{"compound": "B2 ScMg", "space_group": "Pm-3m", "method": "r²SCAN", "G [GPa]": 32, "Young's modulus E [GPa]": 79}
{"compound": "PdPt15Si24", "space_group": "P3m1", "method": "r²SCAN", "magnetic moment per atom [μB per atom]": 0.00}